DFT results

## LiGaSnSe4 [I-4]
hybrid DFT (HSE06) results
theoretical direct band gap: 2.63 eV
theoretical band gap including spin-orbit coupling: 2.49 eV
theoretical minimum direct band gap with spin-orbit coupling: 2.49 eV

## Sr2MnN2 [C2/m]
hybrid DFT (HSE06) results
theoretical direct band gap: 1.01 eV

## MnGa2O4 [Imma]
hybrid DFT (HSE06) results
theoretical direct band gap: 1.38 eV

## Rb2SrGeCl6 [P21/c]
hybrid DFT (HSE06) results
theoretical direct band gap: 4.84 eV
theoretical band gap including spin-orbit coupling: 4.75 eV

## FrCrF4 [P-62m]
r2SCAN+U results
theoretical direct band gap: 3.25 eV
theoretical band gap including spin-orbit coupling: 3.24 eV

## BaY2Si3O10 [P21/m]
GW (G0W0 from r2SCAN) results
theoretical direct band gap: 7.79 eV
quasi-particle pole strength at the valence band top: 0.79
Z_CBM: 0.86
theoretical band gap including spin-orbit coupling: 7.77 eV
theoretical minimum direct band gap with spin-orbit coupling: 7.79 eV

## AgCrTeO6 [Cc]
hybrid DFT (HSE06) results
theoretical direct band gap: 1.87 eV
theoretical band gap including spin-orbit coupling: 1.83 eV

## Li4Sr3Sn2N6 [C2/m]
hybrid DFT (HSE06) results
theoretical direct band gap: 2.51 eV
theoretical band gap including spin-orbit coupling: 2.51 eV
theoretical minimum direct band gap with spin-orbit coupling: 2.51 eV

## Sr2GdTaO6 [C2/m]
hybrid DFT (HSE06) results
theoretical direct band gap: 5.16 eV
theoretical band gap including spin-orbit coupling: 5.05 eV

## RbAcPtO3 [C2/m]
hybrid DFT (HSE06) results
theoretical direct band gap: 2.77 eV
theoretical band gap including spin-orbit coupling: 2.13 eV
theoretical minimum direct band gap with spin-orbit coupling: 2.70 eV

## KSr2AcS4 [P2/m]
r2SCAN+rVV10 results
theoretical direct band gap: 2.12 eV
theoretical band gap including spin-orbit coupling: 2.10 eV

## RbSmTe2 [R-3m]
hybrid DFT (HSE06) results
remark: 4f levels left out
theoretical direct band gap: 2.77 eV
theoretical band gap including spin-orbit coupling: 1.60 eV
theoretical minimum direct band gap with spin-orbit coupling: 2.55 eV

## SrSeF [Immm]
hybrid DFT (HSE06) results
theoretical direct band gap: 2.11 eV
theoretical band gap including spin-orbit coupling: 0.50 eV
theoretical minimum direct band gap with spin-orbit coupling: 2.07 eV

## LiCePO [P4/nmm]
hybrid DFT (HSE06) results
theoretical direct band gap: 0.52 eV
theoretical band gap including spin-orbit coupling: 0.37 eV
theoretical minimum direct band gap with spin-orbit coupling: 0.37 eV

## SrFeSn(PO4)3 [R-3]
hybrid DFT (HSE06) results
theoretical direct band gap: 4.32 eV
theoretical band gap including spin-orbit coupling: 4.28 eV

## MgO [R-3m]
hybrid DFT (HSE06) results
theoretical direct band gap: 5.85 eV
theoretical band gap including spin-orbit coupling: 5.84 eV
experiment: MgO (Fm-3m): band gap 7.7 eV (approximate), band gap 7.8 eV (direct)

## Tl2Ru2O7 [Fd-3m]
DFT (r2SCAN) results
theoretical direct band gap: 0.14 eV
theoretical band gap including spin-orbit coupling: 0.07 eV

## Am(CO3)F [P-62m]
hybrid DFT (HSE06) results
theoretical direct band gap: 3.37 eV

## C18H16CoN14O2 [P-1]
hybrid DFT (HSE06) results
theoretical direct band gap: 3.96 eV

## Ba2CaSeO6 [Fm-3m]
GW (G0W0 from r2SCAN) results
theoretical direct band gap: 4.93 eV
quasi-particle pole strength at the valence band top: 0.77
Z_CBM: 0.82
theoretical band gap including spin-orbit coupling: 4.93 eV
theoretical minimum direct band gap with spin-orbit coupling: 4.93 eV

## CsNdZnTe3 [Cmcm]
hybrid DFT (HSE06) results
remark: 4f levels left out
theoretical direct band gap: 2.06 eV
theoretical band gap including spin-orbit coupling: 1.78 eV
theoretical minimum direct band gap with spin-orbit coupling: 1.84 eV

## CaSiAs2 [I-42d]
hybrid DFT (HSE06) results
theoretical direct band gap: 2.09 eV
theoretical band gap including spin-orbit coupling: 1.53 eV

## Ac2FeSnO6 [P21/c]
hybrid DFT (HSE06) results
theoretical direct band gap: 2.77 eV
theoretical band gap including spin-orbit coupling: 2.62 eV

## Y2S3 [C2/m]
hybrid DFT (HSE06) results
theoretical direct band gap: 2.89 eV
theoretical band gap including spin-orbit coupling: 2.53 eV
experiment: Y2S3 (monoclinic, P21/m): band gap 2.58 eV